DFT results

According to rVV10, C<sub>12</sub>H<sub>10</sub>N<sub>2</sub>Te<sub>2</sub> in No. 1 has a formation enthalpy of 0.02 eV/atom. At the DFT (PBEsol) level, TaVSi<sub>3</sub>C<sub>5</sub> in No. 8 shows a formation enthalpy of 0.05 eV/atom.